Computed values

When gaseous TiCp(NH2)3 (name: triamido(cyclopentadienyl)titanium) is calculated with ωB97X-D3(BJ), the Hirshfeld charge on Ti is 0.45 e, the cyclopentadienyl Hirshfeld charge q(Cp) is 0.02 e and the charge on each amido ligand (Hirshfeld) is -0.16 e.
When gaseous TiH(NHMe)3 (name: hydridotris(methylamido)titanium) is calculated with ωB97X-D3(BJ), the Hirshfeld charge on Ti is 0.48 e, the Hirshfeld charge q of the H atom bonded only to the central Ti is -0.18 e and the Hirshfeld charge on each methylamido ligand is -0.10 e.
When gaseous TiF(OH)⁺ (doublet, cation of: fluoro(hydroxo)titanium) is calculated with ωB97X-D3(BJ), the Hirshfeld charge on Ti is 1.24 e, the Hirshfeld charge on F is -0.19 e, the hydroxo ligand Hirshfeld charge q(OH) is -0.04 e, the Hirshfeld ρs(Ti) is 1.00, the Hirshfeld ρs(F) is 0.00 and the Hirshfeld spin density on the hydroxide ligand is -0.01.
When gaseous TiCl3(OPh) (name: trichloro(phenoxo)titanium) is calculated with ωB97X-D3(BJ), the Hirshfeld charge on Ti is 0.49 e, the partial charge per Cl atom (Hirshfeld) is -0.14 e and the Hirshfeld charge on the phenoxo ligand is -0.06 e.
When gaseous TiF2(NMe2)⁺ (singlet, cation of: (dimethylamido)difluorotitanium) is calculated with ωB97X-D3(BJ), the Hirshfeld charge on Ti is 1.04 e, the partial charge per F atom (Hirshfeld) is -0.18 e and the Hirshfeld charge on the NMe2 ligand is 0.31 e.
When gaseous TiCl2(NH3) (name: amminedichlorotitanium) is calculated with ωB97X-D3(BJ), the Hirshfeld charge on Ti is 0.31 e, the Hirshfeld q_min(Cl) is -0.31 e, the highest Hirshfeld charge on any Cl atom is -0.30 e, the sum of Hirshfeld atomic charges over the NH3 ligand is 0.30 e, the Hirshfeld ρs(Ti) is 1.90 and the lowest Hirshfeld atomic spin density among the Cl atoms is 0.02.
We ran ωB97X-D3(BJ) on gaseous TiF2(NH3)⁺ (doublet, cation of: amminedifluorotitanium) and found that its Hirshfeld charge on Ti is 0.99 e, its partial charge per F atom (Hirshfeld) is -0.20 e, its sum of Hirshfeld atomic charges over the NH3 ligand is 0.42 e, its Hirshfeld ρs(Ti) is 0.97, its Hirshfeld spin population on each F atom is 0.00 and its Hirshfeld spin population of the ammine ligand is 0.03.
When gaseous Ti(CF3)Cl3⁺ (doublet, rearranged, cation of: trichloro(trifluoromethyl)titanium) is calculated with ωB97X-D3(BJ), the Hirshfeld charge on Ti is 0.54 e, the Hirshfeld q_min(Cl) is 0.01 e, the highest Hirshfeld charge on any Cl atom is 0.12 e, the Hirshfeld ρs(Ti) is 0.01, the lowest Hirshfeld atomic spin density among the Cl atoms is 0.00 and the highest chlorine atomic spin population (Hirshfeld) is 0.51.
When gaseous TiCl2Br2⁻ (doublet, anion of: dibromodichlorotitanium) is calculated with ωB97X-D3(BJ), the Hirshfeld charge on Ti is 0.22 e, the partial charge per Cl atom (Hirshfeld) is -0.30 e, the partial charge per Br atom (Hirshfeld) is -0.31 e, the Hirshfeld ρs(Ti) is 0.90, the Hirshfeld spin population on each Cl atom is 0.02 and the Hirshfeld spin population on each Br atom is 0.03.
We ran ωB97X-D3(BJ) on gaseous TiOBr2⁻ (doublet, anion of: dibromooxotitanium) and found that its Hirshfeld charge on Ti is 0.27 e, its Hirshfeld charge on O is -0.51 e, its partial charge per Br atom (Hirshfeld) is -0.38 e, its Hirshfeld ρs(Ti) is 1.00, its Hirshfeld ρs(O) is -0.03 and its Hirshfeld spin population on each Br atom is 0.01.
When gaseous TiCl4(SMe2)⁻ (doublet, anion of: tetrachloro(dimethyl sulfide)titanium) is calculated with ωB97X-D3(BJ), the Hirshfeld charge on Ti is 0.21 e, the Hirshfeld q_min(Cl) is -0.35 e, the highest Hirshfeld charge on any Cl atom is -0.30 e, the Hirshfeld charge on the dimethyl sulfide ligand is 0.06 e, the Hirshfeld ρs(Ti) is 0.90 and the lowest Hirshfeld atomic spin density among the Cl atoms is 0.01.
We ran ωB97X-D3(BJ) on gaseous TiOF2⁺ (doublet, cation of: difluorooxotitanium) and found that its Hirshfeld charge on Ti is 1.24 e, its Hirshfeld charge on O is -0.02 e, its partial charge per F atom (Hirshfeld) is -0.11 e, its Hirshfeld ρs(Ti) is -0.01, its Hirshfeld ρs(O) is 0.97 and its Hirshfeld spin population on each F atom is 0.02.
When gaseous TiMeF3⁺ (doublet, cation of: trifluoro(methyl)titanium) is calculated with ωB97X-D3(BJ), the Hirshfeld charge on Ti is 0.97 e, the Hirshfeld charge on the CH₃ ligand is 0.43 e, the partial charge per F atom (Hirshfeld) is -0.13 e, the Hirshfeld ρs(Ti) is 0.27, the Hirshfeld spin population on the methyl ligand is 0.74 and the Hirshfeld spin population on each F atom is 0.00.
We ran ωB97X-D3(BJ) on gaseous TiFCl2⁺ (singlet, cation of: dichlorofluorotitanium) and found that its Hirshfeld charge on Ti is 0.96 e, its Hirshfeld charge on F is -0.11 e and its partial charge per Cl atom (Hirshfeld) is 0.08 e.
When gaseous Ti(NCO)4 (name: tetrakis(isocyanato)titanium) is calculated with ωB97X-D3(BJ), the Hirshfeld charge on Ti is 0.75 e and the Hirshfeld charge on each isocyanato ligand is -0.19 e.
When gaseous TiH2F⁺ (triplet, rearranged, cation of: fluorodihydridotitanium) is calculated with ωB97X-D3(BJ), the Hirshfeld charge on Ti is 1.03 e, the partial charge per H atom (Hirshfeld) is 0.10 e, the Hirshfeld charge on F is -0.22 e, the Hirshfeld ρs(Ti) is 1.92, the Hirshfeld spin population on each H atom is 0.03 and the Hirshfeld ρs(F) is 0.02.
We ran ωB97X-D3(BJ) on gaseous TiCl(OEt)⁺ (doublet, cation of: chloro(ethoxo)titanium) and found that its Hirshfeld charge on Ti is 1.01 e, its Hirshfeld charge on Cl is -0.09 e, its partial charge of the coordinated ethoxy group in the Hirshfeld scheme is 0.07 e, its Hirshfeld ρs(Ti) is 1.01, its Hirshfeld ρs(Cl) is 0.01 and its OEt Hirshfeld spin population is -0.02.
We ran ωB97X-D3(BJ) on gaseous TiOBr2⁺ (doublet, cation of: dibromooxotitanium) and found that its Hirshfeld charge on Ti is 0.90 e, its Hirshfeld charge on O is -0.24 e, its partial charge per Br atom (Hirshfeld) is 0.17 e, its Hirshfeld ρs(Ti) is 0.00, its Hirshfeld ρs(O) is 0.00 and its Hirshfeld spin population on each Br atom is 0.50.
We ran ωB97X-D3(BJ) on gaseous TiF2(NMe2)⁻ (triplet, anion of: (dimethylamido)difluorotitanium) (remark: a ground state's spin is unsure) and found that its Hirshfeld charge on Ti is 0.22 e, its partial charge per F atom (Hirshfeld) is -0.39 e, its Hirshfeld charge on the NMe2 ligand is -0.44 e, its Hirshfeld ρs(Ti) is 1.85, its Hirshfeld spin population on each F atom is 0.02 and its spin population (Hirshfeld) on N(CH3)2 is 0.12.
We ran ωB97X-D3(BJ) on gaseous TiFCl3⁺ (doublet, cation of: trichlorofluorotitanium) and found that its Hirshfeld charge on Ti is 0.71 e, its Hirshfeld charge on F is -0.12 e, its Hirshfeld q_min(Cl) is 0.06 e, its highest Hirshfeld charge on any Cl atom is 0.18 e, its Hirshfeld ρs(Ti) is -0.02 and its Hirshfeld ρs(F) is 0.00.
We ran ωB97X-D3(BJ) on gaseous Ti(OtBu)⁻ (triplet, anion of: (tert-butoxo)titanium) and found that its Hirshfeld charge on Ti is -0.56 e, its q_Hirshfeld(OtBu) is -0.44 e, its Hirshfeld ρs(Ti) is 1.96 and its tert-butoxo ligand spin population (Hirshfeld analysis) is 0.04.
We ran ωB97X-D3(BJ) on gaseous TiCl(NH3) (name: amminechlorotitanium) (remark: a ground state's spin is unsure) and found that its Hirshfeld charge on Ti is 0.10 e, its Hirshfeld charge on Cl is -0.36 e, its sum of Hirshfeld atomic charges over the NH3 ligand is 0.26 e, its Hirshfeld ρs(Ti) is 2.84, its Hirshfeld ρs(Cl) is 0.05 and its Hirshfeld spin population of the ammine ligand is 0.11.
When gaseous Ti(OiPr)2⁻ (doublet, anion of: diisopropoxotitanium) is calculated with ωB97X-D3(BJ), the Hirshfeld charge on Ti is -0.15 e, the Hirshfeld charge on each isopropoxo ligand is -0.42 e, the Hirshfeld ρs(Ti) is 1.03 and the Hirshfeld spin population on each isopropoxo ligand is -0.02.
We ran ωB97X-D3(BJ) on gaseous Ti(OEt)3⁺ (singlet, cation of: triethoxotitanium) and found that its Hirshfeld charge on Ti is 0.93 e and its Hirshfeld charge on each ethoxo ligand is 0.02 e.